Simulation summary

At the r2SCAN level, FeMn3Sr6O14 (Amm2) shows a density of 5.54 g/cm³, an energy above competing phases of 16 meV/atom, a cohesive energy of 5.34 eV/atom and a states at Fermi level of 0.05 per eV per atom. According to r²SCAN+U, V2HfO6 (P4_2/mnm) has a volume of 10.7 Å³/atom. According to r2SCAN, Ni2Fe7(11-21) (P-3m1) has a surface energy of 2.58 J/m2. According to r2SCAN, the (100) surface of Tl2GeSe3 (P-1) has an adsorption energy of whole CH4 in r2SCAN of -0.08 eV. At the r²SCAN+rVV10 level, SnNaSbTe3 (Imm2) shows a net magnetic moment of 0.00 μB/atom. At the TDDFT on the F centre (PBE0, in an embedded cluster) level, BeO (F-43m) shows a mean energy of the F centre's absorption band by TDDFT of 5.79 eV, a photon energy of the lowest part of the F centre's band by TDDFT of 5.79 eV and a splitting of the F centre's band by TDDFT of 0.00 eV. At the RPBE level, ordered EuIn1.5Al0.5(0001) (P3m1) (remark: on the Eu side of (0001), next to Al, Eu and In) shows an energy of N2's fragments side by side in RPBE of 1.14 eV. At the r²SCAN+rVV10 level, a neutral I vacancy in MgInI3 (Cmcm) (I-rich) shows a formation energy of 2.86 eV.